[DFT-LDA] Ge2SeTe (R3m), +3% uniaxial strain along [1-100]: strain energy = 4.130 meV atom⁻¹, uniaxial tensile stress (negative in compression) = 1.789 GPa
[PET-MAD-S 1.6 (machine-learned potential)] SrAg2PbS4 (I-42m), +1.5% uniaxial strain along [100], other dimensions held: strain energy = 1.905 meV atom⁻¹, uniaxial tensile stress (negative in compression) = 1.693 GPa
[MACE-MPA-0 (machine-learned potential)] Cs2ZnF5 (P4/mmm), -2% biaxial strain in the (001) plane: strain energy = 1.727 meV atom⁻¹, mean in-plane normal stress in the tension-positive convention = -0.526 GPa
[BEEF-vdW] stannite ZnCu2GeTe4, under uniaxial strain of -4.5% in the [110] direction: strain energy = 10.79 meV atom⁻¹, uniaxial tensile stress (negative in compression) = -2.692 GPa
[DFT (PBEsol)] SnCu3 (P63/mmc), biaxial ε∥ = -1.5%, (11-20) plane (remark: doubtful): strain energy = 2.929 meV atom⁻¹
[DFT (PBEsol)] Sr4NiPtCu2P4 (Imm2), +2% biaxial strain in the (001) plane, other dimensions held: strain energy = 8.882 meV atom⁻¹, mean in-plane normal stress in the tension-positive convention = 3.413 GPa
[r2SCAN meta-GGA] SnGe6Si (I-4), biaxial ε∥ = +3%, (001) plane: strain energy = 16.29 meV atom⁻¹, mean in-plane normal stress in the tension-positive convention = 3.463 GPa
[rVV10] hafnium tungstate (HfW2O8) (P-3m1), biaxial ε∥ = -1.6%, (0001) plane: strain energy = 2.695 meV atom⁻¹, mean in-plane normal stress in the tension-positive convention = -1.669 GPa